DFT results

* Cu2Ag (space group No. 63): MACE-MPA-0 (machine-learned potential) arithmetic mean of the Voigt and Reuss shear moduli 28.18 GPa, Young's modulus E in the Hill approximation 77.66 GPa, Voigt-Reuss-Hill Poisson ratio ν_VRH 0.378, longitudinal sound speed in the polycrystalline material 3.951 km/s, speed of sound (shear waves, polycrystal) 1.751 km/s, Debye temperature from elastic wave velocities 243.3 K
* Zr3Ti6CN2 (space group No. 12): PET-MAD-S 1.6 (machine-learned potential) arithmetic mean of the Voigt and Reuss shear moduli 81.44 GPa, Young's modulus E in the Hill approximation 202.3 GPa, highest phonon frequency at q = 0 for the cell used in the calculation 636.4 1/cm, enthalpy of mixing ΔH_mix from the Cmmm end members ZrTi2N and ZrTi2C -4.719 meV/atom, Voigt-Reuss-Hill Poisson ratio ν_VRH 0.242, longitudinal sound speed in the polycrystalline material 6.634 km/s
* K2NaLiTeSe (space group No. 24): PBEsol arithmetic mean of the Voigt and Reuss shear moduli 10.99 GPa, Young's modulus E in the Hill approximation 28.07 GPa, highest phonon frequency at q = 0 for the cell used in the calculation 289.6 1/cm, enthalpy of mixing ΔH_mix from the P-4m2 end members K2NaLiTe2 and K2NaLiSe2 10.61 meV/atom, Voigt-Reuss-Hill Poisson ratio ν_VRH 0.277, longitudinal sound speed in the polycrystalline material 3.451 km/s
* MgMoRh2 (space group No. 123): PET-OMat-S (machine-learned potential) arithmetic mean of the Voigt and Reuss shear moduli 84.24 GPa, Young's modulus E in the Hill approximation 215.5 GPa, single-crystal elastic constant C11 306.6 GPa, single-crystal elastic constant C12 78.02 GPa, single-crystal elastic constant C13 126.3 GPa, single-crystal elastic constant C33 200.7 GPa
* Rb4AuBr3 (space group No. 65): PBEsol arithmetic mean of the Voigt and Reuss shear moduli 6.43 GPa, Young's modulus E in the Hill approximation 16.58 GPa, highest phonon frequency at q = 0 for the cell used in the calculation 91.15 1/cm, Voigt-Reuss-Hill Poisson ratio ν_VRH 0.289, longitudinal sound speed in the polycrystalline material 2.325 km/s, speed of sound (shear waves, polycrystal) 1.266 km/s
* In3AlAs2Sb2 (space group No. 42): PBEsol arithmetic mean of the Voigt and Reuss shear moduli 24.93 GPa, Young's modulus E in the Hill approximation 64.35 GPa, Voigt-Reuss-Hill Poisson ratio ν_VRH 0.291, Vickers hardness HV from an empirical formula 3.764 GPa, longitudinal sound speed in the polycrystalline material 3.989 km/s, speed of sound (shear waves, polycrystal) 2.166 km/s
* La2ZnIn3 (space group No. 8): SevenNet-0 (machine-learned potential) arithmetic mean of the Voigt and Reuss shear moduli 9.98 GPa, Young's modulus E in the Hill approximation 27.79 GPa, Voigt-Reuss-Hill Poisson ratio ν_VRH 0.393, longitudinal sound speed in the polycrystalline material 2.850 km/s, speed of sound (shear waves, polycrystal) 1.197 km/s, Debye temperature from elastic wave velocities 133.8 K
* Rh2Pd3 (space group No. 139): PET-OMat-S (machine-learned potential) arithmetic mean of the Voigt and Reuss shear moduli 72.17 GPa, Young's modulus E in the Hill approximation 191.8 GPa, single-crystal elastic constant C11 291.7 GPa, single-crystal elastic constant C12 113.8 GPa, single-crystal elastic constant C13 158.0 GPa, single-crystal elastic constant C33 237.4 GPa